| compound | symmetry | system | method | remark | result | expt. |
|---|---|---|---|---|---|---|
| Nb2O5 | Pmmn | +1.5% biaxial strain in the (010) plane | GGA-PBE | - | hole conductivity effective mass (directional harmonic mean) 2.079 mₑ | - |
| Ta₂O₅ | Cmmm | +1% biaxial strain in the (100) plane | GGA-PBE | - | hole conductivity effective mass (directional harmonic mean) 2.293 mₑ; E_strain 3.906 meV per atom; average in-plane stress (tensile positive) 4.563 GPa | - |
| H4MnO2Br2 | C2/m | +2% uniaxial strain along [010] | r²SCAN | not the ground state; doubtful | hole conductivity effective mass (directional harmonic mean) 1.649 mₑ | - |
| Sn₂SSe | - | two-dimensional (2D) nanosheet, on the lattice of Ge2SSe | GGA-PBE | - | hole conductivity effective mass (directional harmonic mean) 0.178 mₑ | - |
| ilmenite-type LiTaO3 | R-3 | - | GGA-PBE | - | hole conductivity effective mass (directional harmonic mean) 1.783 mₑ | - |
| MgCdGeSiO6 | R3 | -3% biaxial strain in the (0001) plane | GGA-PBEsol | doubtful | hole conductivity effective mass (directional harmonic mean) 1.633 mₑ | - |
| AlNaSi₂O₆ jadeite | - | - | r²SCAN | - | hole conductivity effective mass (directional harmonic mean) 2.613 mₑ | - |
| AlInGa6As8 | I-42m | +1% uniaxial strain along [100] | DFT-LDA | - | hole conductivity effective mass (directional harmonic mean) 0.078 mₑ; E_strain 0.514 meV per atom; uniaxial stress (+ tensile, − compressive) 0.767 GPa | - |
| Zn₂SSe | Cm | - | revTPSS | - | hole conductivity effective mass (directional harmonic mean) 0.375 mₑ | - |
| MnCs₂Se₂ | Ibam | on the lattice of Cs2MnTe2 | DFT-LDA | doubtful | hole conductivity effective mass (directional harmonic mean) 1.126 mₑ | - |
| TiHfSr₃O₇ | I4mm | - | mBJ | - | hole conductivity effective mass (directional harmonic mean) 1.666 mₑ | - |
| hexagonal CdTe | - | +3% biaxial strain in the (0001) plane | GGA-PBE | - | hole conductivity effective mass (directional harmonic mean) 0.129 mₑ; E_strain 11.93 meV per atom; average in-plane stress (tensile positive) 1.811 GPa | unstrained CdTe (zincblende, F-43m): hole mass = 0.63 m_e (300 K) |